CuTeCl5 in P4/n
functional: r²SCAN+U+rVV10
bulk modulus K: 16 GPa

zircon-type LuPO4 in I41/amd
functional: r²SCAN
magnetization M: 0.00 Bohr magnetons per atom